Computed values

r²SCAN on HSE06 geometries run on ordered Hf₀.₅Zr₀.₅O₂ in Pc, monoclinic, W_Hf–Va_O complex, polar orthorhombic phase, Hf and Zr in alternate (001) planes, charge 0, spin 1, on the O site with 2 Hf and 2 Zr at a mean 2.19 Å, about C1 symmetry, nucleus: Zr with 6 O at 2.04 to 2.36 Å, 3.3 Å from the atom with the most spin (remark: hardly checked against measurements for such a metal; the isotropic part is numerically unsure by about 3 MHz; the isotropic part lacks core polarization; in a test radical the isotropic part was over 25% off the all-electron value) finished: a_iso(⁹¹Zr) = 6.64 MHz
r²SCAN on HSE06 geometries run on monoclinic zirconium oxide in P2₁/c, monoclinic, Nb_Zr, charge 0, spin 1/2, about C1 symmetry, nucleus: Zr with 7 O at 2.04 to 2.28 Å, 3.32 Å from the atom with the most spin (remark: hardly checked against measurements for such a metal; the isotropic part is numerically unsure by about 3 MHz; the isotropic part lacks core polarization; in a test radical the isotropic part was over 25% off the all-electron value) finished: a_iso(⁹¹Zr) = -2.95 MHz